Q: What does PBEsol on r²SCAN+rVV10 geometries give for a freestanding (111)-oriented Hf0.5Zr0.5O2 thin film 6 cation layers thick, cut from the ferroelectric orthorhombic Pca2_1 phase (polar axis c, Hf and Zr in alternate planes, with 1 × (OH⁻ added on the positive face and H⁺ added on the negative face), doped with 1 Ti for Hf per 45 Å² cell, dopants in the middle layers) (remark: not checked against measurements; sensitive to the arrangement of H; its sign can depend on which middle layer the dopants took)?
A: The E_vac offset change vs. undoped film (P+ face minus P− face) is -0.06 eV.

Task: estimate the r²SCAN on r²SCAN+rVV10 geometries result for a free-standing (001) slab of monoclinic (P21/c) Hf0.5Zr0.5O2 with 6 cation layers (Hf and Zr in alternate planes, 2×1 cell, bare, doped with 1 Ca for Hf and 1 O vacancy per 53 Å² cell, dopants in the middle layers) (remark: not checked against measurements; its sign can depend on which middle layer the dopants took).
Answer: doping-induced change in the vacuum-level step (face with the higher undoped vacuum level minus face with the lower) 0.36 eV

Task: estimate the LDA on r²SCAN+rVV10 geometries result for a freestanding (111)-oriented ZrO2 thin film 6 cation layers thick, cut from the ferroelectric orthorhombic Pca2_1 phase (polar axis c, with 1 × (OH⁻ added on the positive face and H⁺ added on the negative face), doped with 2 La for Zr and 1 O vacancy per 46 Å² cell, dopants in the middle layers) (remark: not checked against measurements; the doped film is only metastable; sensitive to the arrangement of H; its sign can depend on which middle layer the dopants took).
Answer: E_vac offset change vs. undoped film (P+ face minus P− face) 0.29 eV

Task: estimate the LDA on r²SCAN+rVV10 geometries result for a freestanding (001)-oriented HfO2 thin film 6 cation layers thick, cut from the ferroelectric orthorhombic Pca2_1 phase (polar axis c, 1×2 cell, with 2 × (OH⁻ added on the positive face and H⁺ added on the negative face), doped with 1 Y for Hf and 1 interstitial H per 52 Å² cell, dopants in the middle layers) (remark: not checked against measurements; includes a rearrangement of a face; sensitive to the arrangement of H; its sign can depend on which middle layer the dopants took).
Answer: E_vac offset change vs. undoped film (P+ face minus P− face) -1.48 eV